HSE06 ΔSCF on r2SCAN geometries run on bixbyite yttrium sesquioxide, hydrogen-vacancy pair (Hᵢ–V_O), charge -1, atom: Y with 5 O at 2.25 to 2.36 Å and 1 H at 2.28 Å, 2.3 Å from the defect (remark: such values missed their lab check, which had only other elements) finished: Y 3d XPS chemical shift vs. the equivalent site in the defect-free crystal = -0.78 eV, Y 3d core-level binding energy shift relative to the average over Y sites in the perfect crystal = -0.70 eV